Crystal & Case & Theory & Remark & ⁷¹Ga QCC (C_Q) [MHz] \\
\hline
amorphous Ga-Zn mixed oxide with a molar Ga-to-Zn ratio of 5:1 & Ga atom (bonded to 4 O; 2.79 Å from the defect) at interstitial H (charge -1; as a hydroxyl; nearest metals Ga at 2.5 Å, Ga at 2.8 Å, Ga at 2.8 Å, Ga at 2.8 Å and Zn at 3.2 Å) & LAK on r²SCAN geometries & such values missed their lab check; a learned potential made the glass; metals trap two of the electrons & 12.7 \\